MgCd2HgTe4 (Pm), -2.25% axial strain in the [010] direction by PBEsol => hole mass (harmonic mean over directions) 0.145 m_e, energy relative to the unstrained cell 2.231 meV/atom, uniaxial stress, positive in tension -0.900 GPa
Zr3GeO8 (Pmmm) by LAK => hole mass (harmonic mean over directions) 2.203 m_e
Zn4SeTe3 (P3m1) by PBEsol => hole mass (harmonic mean over directions) 0.211 m_e, shear modulus (Hill average) 24.28 GPa, Young's modulus (Hill average) 63.16 GPa, elastic constant C11 86.87 GPa, elastic constant C12 39.13 GPa
In2AlN3 (P-3m1), -2.4% axial strain in the [11-20] direction by PBE => hole mass (harmonic mean over directions) 0.636 m_e
MgZnO2 (Pm), +2% biaxial strain in the (010) plane, other dimensions held by vdW-DF-cx => hole mass (harmonic mean over directions) 0.879 m_e
wurtzite AlSb, -4.5% biaxial strain in (0001), no Poisson relaxation by GLLB-SC => hole mass (harmonic mean over directions) 0.283 m_e; vs observed: unstrained AlSb (F-43m): hole mass 0.4 m_e (mean value)
Ga6PAs5 (P3m1) by r²SCAN => hole mass (harmonic mean over directions) 0.140 m_e
Sb2Te3, sheet by r²SCAN (remark: doubtful) => hole mass (harmonic mean over directions) 0.382 m_e
MoCl6 (Im-3m) by LDA => hole mass (harmonic mean over directions) 2.615 m_e
Li2BiSbO6 (R3) by PBE => hole mass (harmonic mean over directions) 2.188 m_e
Ga2Al4NP5 (P3m1) by LAK => hole mass (harmonic mean over directions) 0.405 m_e
SnGe4Te5 (Cm) by r²SCAN => hole mass (harmonic mean over directions) 0.166 m_e